Simulation summary

Q: What does HSE06 give for Y3Ni2Au [#123]?
A: The computed band gap is 0.00 eV.

Task: estimate the HSE06+D3(BJ) result for alpha-As2Se3 (-3% [001] uniaxial strain, lateral dimensions fixed).
Answer: computed band gap 1.45 eV
Experimentally, unstrained As2Se3 (P21/c) has a band gap of 2.1 eV (crystalline).

Q: What does AM05 give for Sr2ZnGa3Al4 [#115]?
A: The computed band gap is 0.00 eV.

Task: estimate the vdW-DF-cx result for Cd4TeO3 [P-43m].
Answer: computed band gap 0.00 eV

Q: What does HSE06 give for chalcopyrite CuAlSe2 [I-42d]?
A: The computed band gap is 2.28 eV.
Experimentally, it has a band gap of 2.67 eV (chalcopyrite).

Q: What does r2SCAN+D3(BJ)-ATM give for Zr8LiPdAg2 [#139] (+4.5% [100]/[001] shear strain)?
A: The computed band gap is 0.00 eV.

Q: What does DD-r2SCANH give for Hf3Zr2SSe9 [#156]?
A: The computed band gap is 1.13 eV.

Q: What does BLYP give for Li3AgCl4 [#160] (-1% (0001) biaxial strain)?
A: The computed band gap is 2.83 eV.

Task: estimate the HSE06 result for AuAs [#74] (in the unit cell of AuP) (remark: doubtful).
Answer: computed band gap 0.28 eV

Task: estimate the r2SCAN-L result for Ti2CuAl9 [#164].
Answer: computed band gap 0.00 eV

Task: estimate the GW (G0W0@HSE06) result for HfZr2Se5S [Cm].
Answer: computed band gap 1.32 eV

Task: estimate the r2SCAN+D3(BJ) result for ZrSn2S5Se [#156] (-0.8% (0001) biaxial strain).
Answer: computed band gap 0.88 eV

Q: What does HSEsol give for wurtzite CdSe (+1% (10-10) biaxial strain)?
A: The computed band gap is 1.40 eV.
Experimentally, unstrained CdSe (hexagonal, P63mc) has a band gap of 1.7 eV.

Task: estimate the HSE06 result for Sm2O2S [#164] (remark: doubtful).
Answer: computed band gap 2.32 eV

Task: estimate the HISS result for Cu2HgSnTe4 [#121].
Answer: computed band gap 0.79 eV

Task: estimate the PBEsol result for Al4SnSiTe2 [#82].
Answer: computed band gap 0.90 eV